Simulation summary

Crystal & Case & Functional & Remark & Removal energy (at the easiest site found, with any ligands taken from the surface) [eV] \\
\hline
F adsorbed on clean Mo(110), coverage 7.2 nm⁻² & removal of one surface atom as Mo(g), lateral cell area of 0.84 nm² & r2SCAN+rVV10 & not checked against measurements; an upper bound & 6.56 \\
initially bare InP(110), after adsorbing 6.1 HF per nm² & removal of one surface atom as InF(g), 1.47 nm² cell & rev-vdW-DF2//r2SCAN+rVV10 & not checked against measurements; an upper bound & 2.61 \\
rearranged NH2/NH-terminated amorphous Si3N4 after adsorption of 3.4 HCl/nm² & removal of one surface atom as NH3(g), lateral cell area of 1.16 nm² & HSE06//r2SCAN+rVV10 & not checked against measurements; a rebuilt layer, which a real surface needn't reach; an upper bound; one patch of a glass that a learned potential made & 0.49 \\
Si(110), with one H on each top Si atom, after adsorbing 4.8 HF per nm² & removal of one surface atom as SiF4(g), 1.25 nm² cell & r2SCAN+rVV10 & not checked against measurements; a rebuilt layer, which a real surface needn't reach; an upper bound & 2.23 \\
S adsorbed on clean Cu(111), coverage 6.1 nm⁻² & removal of one surface atom as Cu(g), lateral cell area of 0.66 nm² & r2SCAN+rVV10 & not checked against measurements; an upper bound & 4.69 \\
initially bare AlN(10-10) surface at HCl coverage of 4.3 nm⁻² & removal of one surface atom as AlCl3(g), lateral cell area of 0.93 nm² & r2SCAN+rVV10 & not checked against measurements; an upper bound & 7.47 \\
initially bare monoclinic ZrO2 (-111) surface at a HF coverage of 5.3 nm⁻² & removal of one surface atom as H2O(g), lateral cell area of 1.33 nm² & RPBE//r2SCAN+rVV10 & not checked against measurements; a rebuilt layer, which a real surface needn't reach; an upper bound & 0.62 \\
rearranged form of bare C54-TiSi2(001), after adsorbing 11.5 Cl per nm² & removal of one surface atom as SiCl4(g), lateral cell area of 1.57 nm² & RPBE//r2SCAN+rVV10 & not checked against measurements; a rebuilt layer, which a real surface needn't reach; an upper bound & -0.03 \\
Br adsorbed on clean Al(111), coverage 10.9 nm⁻² & removal of one surface atom as AlBr(g), lateral cell area of 0.83 nm² & r2SCAN+rVV10 & not checked against measurements; a rebuilt layer, which a real surface needn't reach; an upper bound & 2.19 \\
initially bare MgO(100) surface at HBr coverage of 8.5 nm⁻² & removal of one surface atom as H2O(g), lateral cell area of 1.41 nm² & RPBE//r2SCAN+rVV10 & not checked against measurements; a rebuilt layer, which a real surface needn't reach; an upper bound & 1.66 \\
TiN(100) slab, initially bare, with Br surface coverage of 11.2 atoms per square nanometre & removal of one surface atom as TiBr3(g), lateral cell area of 0.71 nm² & RPBE//r2SCAN+rVV10 & not checked against measurements; a rebuilt layer, which a real surface needn't reach; an upper bound & 0.82 \\
Si0.5Ge0.5(100)-(2×1):H surface (one H on each dimer atom) with 1.6 O per nm² then adsorbed & removal of one surface atom as SiH(g), lateral cell area of 1.23 nm² & rev-vdW-DF2//r2SCAN+rVV10 & not checked against measurements; a rebuilt layer, which a real surface needn't reach; an upper bound; one random arrangement of the alloy & 5.23 \\
α-cristobalite SiO2(101) with 4.9 single silanols per nm², after adsorbing 4.9 HF per nm² & removal of one surface atom as H2O(g), 1.63 nm² cell & RPBE//r2SCAN+rVV10 & not checked against measurements; an upper bound & 0.43 \\
HF/fluorinated α-Al2O3(0001), θ(HF) = 4.4 nm⁻², bridging F before adsorption 15.3 nm⁻² & removal of one surface atom as AlF3(g), lateral cell area of 1.37 nm² & rev-vdW-DF2//r2SCAN+rVV10 & not checked against measurements; a rebuilt layer, which a real surface needn't reach; an upper bound & 2.85 \\
hydroxylated monoclinic HfO2(-111) with 2.3 terminal and 2.3 bridging OH per nm², after adsorption of 1.5 HCl per nm² & removal of one surface atom as H2O(g), lateral cell area of 1.31 nm² & HSE06//r2SCAN+rVV10 & not checked against measurements; an upper bound & 1.11 \\
clean Ag(100) surface & removal of one surface atom as Ag(g), lateral cell area of 1.33 nm² & r2SCAN+rVV10 & not checked against measurements; an upper bound & 3.69 \\
rearranged form of amorphous InGaZnO4 with OH, after replacing 5.2 OH per nm² by F & removal of one surface atom as GaF3(g), 1.16 nm² cell & r2SCAN+rVV10 & not checked against measurements; an upper bound; one patch of a glass that a learned potential made & 6.11 \\
initially bare RuAl(110), after adsorbing 4.0 I per nm² & removal of one surface atom as Ru(g), 1.00 nm² cell & rev-vdW-DF2//r2SCAN+rVV10 & not checked against measurements; an upper bound; r2SCAN+rVV10's magnetism here may be an artefact & 7.84 \\
one-layer-thick MoS2 with 11.5 × 10¹⁴ S atoms/cm² each replaced by 2 O & removal of one surface atom as MoO3(g), lateral cell area of 1.40 nm² & HSE06//r2SCAN+rVV10 & not checked against measurements; a rebuilt layer, which a real surface needn't reach; an upper bound & 4.94 \\
HF-adsorbed bixbyite Y2O3(111) (4.6 HF/nm², initially bare) & removal of one surface atom as YF3(g), lateral cell area of 1.94 nm² & rev-vdW-DF2//r2SCAN+rVV10 & not checked against measurements; a rebuilt layer, which a real surface needn't reach; an upper bound & 6.52 \\
Br adsorbed on clean Pt(111), coverage 5.0 nm⁻² & removal of one surface atom as PtBr2(g), lateral cell area of 0.80 nm² & r2SCAN+rVV10 & not checked against measurements; an upper bound & 5.34 \\
mixed H/I-terminated Ge(111), made from the one-H-per-top-Ge-atom surface by replacing 7.2 H per nm² with I & removal of one surface atom as GeI4(g), lateral cell area of 1.25 nm² & rev-vdW-DF2//r2SCAN+rVV10 & not checked against measurements; an upper bound & 3.56 \\
OH-covered anatase TiO2(001) with 4.7 nm⁻² on-top OH, after one-for-one F-for-OH exchange of 4.7 OH nm⁻² & removal of one surface atom as TiF4(g), lateral cell area of 1.28 nm² & RPBE//r2SCAN+rVV10 & not checked against measurements; an upper bound & 4.02 \\
initially bare CoSi2(111), ending in a Si-Co-Si trilayer, after adsorbing 24.6 F per nm² & removal of one surface atom as SiF4(g), lateral cell area of 1.10 nm² & RPBE//r2SCAN+rVV10 & not checked against measurements; a rebuilt layer, which a real surface needn't reach; an upper bound; r2SCAN+rVV10's magnetism here may be an artefact & -2.02 \\